Simulation summary

Formula  Space group  System  Method  Average surface formation energy [J m⁻²]  Azimuthally averaged mean surface stress (tensile > 0) [N/m]
Cr2AlB2  Cmmm  (010) surface, ending in Al over Cr and, on the other side, ending in Cr over B  r2SCAN  2.37  0.2
CaPd₄Ag intermetallic  F4̄3m  (110) facet, terminated by 2 Pd, with CaPd₂Ag beneath and, on the other side, CaPd₂Ag-terminated, with 2 Pd beneath  r2SCAN  1.35  1.2
copper magnesium tin telluride Cu₂MgSnTe₄  I4̄  (001) facet, terminated by half a plane of CuSn, with 2 Te beneath  r2SCAN+rVV10  0.61  0.7
nickel titanium sulfide NiTi₃S₆  R3̄  (0001) facet, Ni-terminated, with 3 S beneath and, on the other side, terminated by 3 S, with Ti beneath  r2SCAN  0.41  -0.6